Simulation summary

r2SCAN+U predicts that TiV2O6 [C2/m] has an enthalpy of formation of -2.74 eV atom⁻¹.
r2SCAN+rVV10 gives AgSc2O2(PO4) [P4_2/mcm] an enthalpy of formation of -2.72 eV atom⁻¹.
r²SCAN predicts that Sr2WO4S [P-1] has an enthalpy of formation of -2.72 eV atom⁻¹.
r2SCAN+U gives Ca2NbVO6 [P2_1/c] a G of 97 GPa and a Young's modulus of 246 GPa.
r2SCAN+rVV10 gives Zn3Bi [R-3m] a net magnetization of 0.00 μB per atom.
r2SCAN+rVV10 gives Y2NiSnSe6 [Pbcn] a theoretical density of 6.12 g cm⁻³, an energy relative to the most stable decomposition products of 53 meV per atom and a cohesive energy of 4.58 eV atom⁻¹.
r2SCAN+rVV10 gives K2TiO2S [Cmcm] a theoretical density of 2.83 g cm⁻³ and a cohesive energy of 4.99 eV atom⁻¹.
r²SCAN gives TiSnSi [Cmcm] a net magnetization of 0.00 μB per atom.
r²SCAN gives TlCuFe2Se2S2 [C2/m] a net magnetization of 0.00 μB per atom.
r2SCAN+rVV10 gives NbVS4 [Pmma] a G of 28 GPa and a Young's modulus of 71 GPa.
r2SCAN+rVV10 gives AgSbTeSe [R3m] a theoretical density of 7.08 g cm⁻³, an energy relative to the most stable decomposition products of 27 meV per atom and a cohesive energy of 2.95 eV atom⁻¹.
r2SCAN+U predicts that PbNiO3 [R-3] has a theoretical density of 8.68 g cm⁻³ and an energy relative to the most stable decomposition products of 44 meV per atom.